First-principles data

- LaYMo2N6 (Pm): PET-OMAD-S (machine-learned potential) (remark: doubtful: the cell and its end members may not have kept one structure) energy of mixing from YMoN3 and LaMoN3 in the P21/m structure 6.749 meV/atom